- O-vacancy defect close to the Al2O3-on-In0.5Ga0.5As(001) interface (In0.5Ga0.5As termination: As), 5.2 Å into the amorphous Al2O3 from interface 1, the upper As-terminated (001) face of In0.5Ga0.5As against Al2O3: TASK (remark: one site in one model; one charge is only metastable; a lower structure may be missing; the same calculation in HSE06 missed its lab check) transition level above valence band of In0.5Ga0.5As (+2/+1) 0.93 eV